compound; space group; method; result
Tl2BiInBr6; R3; r2SCAN shifted to the HSE06 gap + spin-orbit coupling; "refractive index at 589 nm (across c) 2.99; refractive index at 589 nm (along c) 2.82"
Cl6 I5 Sb1; No. 2; r2SCAN+rVV10; "electron mass (at 21° from the normal to the ac plane) 0.98 m_e; electron mass (at 22° from [1−11]) 1.8 m_e; electron mass (at 18° from c) 3.4 m_e"